non-crystalline HfO2 with 6.7 surface OH groups per square nanometer, reaction O-[C6H15Si]* + Hf(NMe2)4 → O-Hf(NMe2)3* + [C6H15Si]NMe2 (Hf(NMe2)4 = tetrakis(dimethylamido)hafnium) at a full inhibitor layer of butyl(dimethylamino)dimethylsilane (bound by SiMe2(nBu)(NMe2) + H* → SiC6H15* + C2H7N; 2.5 per nm²), less one molecule per cell,, cell footprint 1.19 nm², gas pressure set to 10 Pa by transition-state theory on r2SCAN+rVV10 (remark: not checked against measurements; from a constrained structure, not a true saddle; one patch of a glass that a learned potential made; other bonds change too; with estimated vibrations) => lg(r_net / s⁻¹) per site, competing pathways excluded, T = 150 °C -20.5, lg(r_net / s⁻¹) per site, competing pathways excluded, T = 250 °C -17.9, lg(r_net / s⁻¹) per site, competing pathways excluded, T = 350 °C -16.1
W (110), bare, reaction Hf(MeCp)2Me2 → C14H19Hf* + H* (by C-H scission; Hf(MeCp)2Me2 = dimethylbis(methylcyclopentadienyl)hafnium) at a full inhibitor layer of acetylacetone (enol) (bound by Hacac → C5H7O2* + ½ H2; 2.7 per nm²), less one molecule per cell,, cell footprint 1.48 nm², gas pressure set to 10 Pa by transition-state theory on rev-vdW-DF2//r2SCAN+rVV10 (remark: not checked against measurements; assumes that the H is carried off; with estimated vibrations) => lg(r_net / s⁻¹) per site, competing pathways excluded, T = 150 °C 3.0, lg(r_net / s⁻¹) per site, competing pathways excluded, T = 250 °C 3.5, lg(r_net / s⁻¹) per site, competing pathways excluded, T = 350 °C 2.5
bare TiN(100), reaction Ru(tmm)(CO)3 → Ru(tmm)(CO)2* + CO* (Ru(tmm)(CO)3 = tricarbonyl(trimethylenemethane)ruthenium) at a full inhibitor layer of phenylphosphonic acid (bound by PhPO3H2 → PC6H6O3* + ½ H2; 4.5 per nm²), 1.78 nm² cell, gas at 10 Pa by transition-state theory on r2SCAN+rVV10 (remark: not checked against measurements; from a constrained structure, not a true saddle; its electronic state is in doubt; the final products' energy is unknown; with estimated vibrations) => lg(r_net / s⁻¹) per site, competing pathways excluded, T = 150 °C -48.0, lg(r_net / s⁻¹) per site, competing pathways excluded, T = 250 °C -39.2, lg(r_net / s⁻¹) per site, competing pathways excluded, T = 350 °C -33.3
methylated amorphous SiO2 with 2.8 × 10¹⁴ Si-CH3/cm² and 1.4 × 10¹⁴ OH/cm² (SiOCH model), reaction O-H* + Ru(acac)3 → O-Ru(acac)2* + Hacac (Ru(acac)3 = tris(acetylacetonato)ruthenium) at a full inhibitor layer of (dimethylamino)trimethylsilane (bound by SiMe3(NMe2) + H* → SiC3H9* + C2H7N; 0.7 per nm²), cell footprint 1.45 nm², gas pressure set to 10 Pa by transition-state theory on rev-vdW-DF2//r2SCAN+rVV10 (remark: not checked against measurements; an unconfirmed saddle; crowded by its periodic images; one patch of a glass that a learned potential made; the separated products may be too high; the slab may have a lower form; with estimated vibrations) => lg(r_net / s⁻¹) per site, competing pathways excluded, T = 150 °C -15.0, lg(r_net / s⁻¹) per site, competing pathways excluded, T = 250 °C -13.0